Simulation summary

CaNi2Al3 [P6/mmm] | DFT (PBE) | E_f: -0.47 eV/atom